According to PBEsol on HSE06 geometries, Ir on Si's site in 4H-SiC [P63mc] (4H polytype, charge -2, spin 3/2, on the hexagonal site of Si, about C3v symmetry, nucleus: Ir with 4 C at 2.06 to 2.08 Å, part of the defect and with the most spin) (remark: transition-metal guests' couplings missed their lab check; much of the isotropic part may be the PAW potential's error; the PAW potential made test molecules' isotropic parts too large; the orbital term is left out, and may be large; the isotropic part lacks core polarization) has an isotropic ¹⁹³Ir hyperfine coupling a of -10.7 MHz.